DFT results

Crystal	Space group	Case	Theory	Remark	Electron effective mass [electron masses]
trigonal ordered Mg₀.₅Zn₀.₅O	P3m1, trigonal	-1% equibiaxial strain in (101̄0)	DFT-PBEsol	-	0.29
tetragonal TiWO₅	I4mm, tetragonal	-	DFT (LDA)	doubtful	0.36
rhombohedral ordered ZnIn₀.₅Al₁.₅O₄	R3̄m, rhombohedral	-	DFT-PBEsol	-	0.30
tetragonal Sr₂TiSnO₆	P4mm, tetragonal	+1.5% equibiaxial strain in (001)	DFT-PBE	-	3.14
monoclinic ordered Ga₀.₅In₁.₅O₃	Pm, monoclinic	+3% [100] uniaxial strain	PBE+D3(BJ)	-	0.16
Na2H3CO4F	P21/m	-1% biaxial strain in the (010) plane	PBE+D3(BJ)	-	0.59
orthorhombic ordered SrHf₀.₅Ti₀.₅O₃	Pmm2, orthorhombic	-	DFT-PBE	-	1.32
orthorhombic ordered Ga₀.₅Al₀.₅P	Pmc2₁, orthorhombic	+2.4% [001] uniaxial strain	PBE+D3(BJ)	-	0.28
alumotantite (aluminium tantalate)	-	-2% [010] uniaxial strain	DFT-PBE	doubtful	1.11
tetragonal barium aluminum tantalate	P4/mmm, tetragonal	-	DFT (LDA)	doubtful	0.41
trigonal Sc₂Al₃BN₆	P3m1, trigonal	-	DFT-PBE	-	0.70
trigonal ordered Sn₀.₂Si₀.₈C	P3m1, trigonal	+3% [112̄0] uniaxial strain	DFT-PBEsol	-	0.45
pyrochlore lutetium hafnate	-	-	DFT-PBE	-	0.53
orthorhombic ordered Ge₀.₂₅Sn₀.₇₅O₂	Immm, orthorhombic	-	DFT-PBEsol	-	0.19
Cd4Mg2S3Se3	P3m1	-	rSCAN	-	0.18
monoclinic ordered CuIn₀.₇₅Al₀.₂₅O₂	P2/m, monoclinic	+0.5% [001] uniaxial strain	DFT-r2SCAN	-	0.51